{"formula": "low-cristobalite SiO2(101) with 4.9 single silanol groups per square nanometre", "case": "reaction O-Mn(C5H5)* + H2 → O-MnH* + CpH (co-reactant's ligand exchange; following O-H* + MnCp2 → O-Mn(C5H5)* + CpH; the grafted Mn is bonded to one O and one OH of the surface), A = 1.63 nm² per surface cell", "xc": "HSE06-D3(BJ)//r²SCAN+rVV10", "remark": "not checked against measurements; the reference surface isn't in its lowest form; the reference surface relaxed to a lower form", "binding energy before reaction (negative if bound) [eV]": -0.08}